## Mo2CrMn3 (R-3m), +0.5% biaxial strain in the (0001) plane
r2SCAN meta-GGA results
average DOS within approximately ±0.2 eV of the Fermi level: 1.365 states/eV per atom
E_strain: 0.874 meV/atom
average in-plane normal stress (+ tensile, − compressive): 2.164 GPa